First-principles data

CrLiO4P (P21/m)
functional: r2SCAN+U+rVV10
net magnetic moment: 0.0 μB/atom

AgAsCs2I6 (P-3m1)
functional: r2SCAN+rVV10
net magnetic moment: 0.0 μB/atom

potassium manganese antimonide (KMnSb) (P4/nmm)
functional: PBE
net magnetic moment: 0.0 μB/atom

lithium telluride (Li3Te) (Fm-3m)
functional: PBE
net magnetic moment: 0.0 μB/atom

BVO (BiVO4) (P21/m)
functional: PBE
net magnetic moment: 0.0 μB/atom

scandium platinum silicide (Sc4Pt4Si7) (I4/mmm)
functional: r2SCAN
net magnetic moment: 0.0 μB/atom

Cu3K3NP (R3m)
functional: HSEsol
net magnetic moment: 0.0 μB/atom

LiY2TeBr5 (P1)
functional: rev-vdW-DF2
net magnetic moment: 0.0 μB/atom

AsF7OW (P1)
functional: r2SCAN+D4
net magnetic moment: 0.0 μB/atom

scandium magnesium germanide (Sc2MgGe2) (P4/mbm)
functional: r2SCAN
net magnetic moment: 0.0 μB/atom

titanium bismuth antimonide (Ti6BiSb) (R-3)
functional: PBE
net magnetic moment: 0.0 μB/atom

Ac-Au-Sn compound AcAuSn (F-43m)
functional: r2SCAN
net magnetic moment: 0.0 μB/atom